First-principles data

Formula & System & Functional & Remark & r(Ir···N) of the scissile bond in the transition structure [Å] & Magnitude of the TS imaginary frequency with the slab atoms held fixed [1/cm] & Total net Bader charge of the adsorbed species in the TS geometry [e] & ΔZPE‡ (forward) [eV] \\
\hline
reaction Ir(Me-amd)(CO)2* → Ir(CO)2* + Me-amd* on Ir(111) precovered with 15.5 Zn per nm² & 1.61 nm² cell, Me-amd: N,N'-dimethylacetamidinate & rev-vdW-DF2 & DFT didn't follow the whole path & 2.20 & 102 & -0.54 & -0.02 \\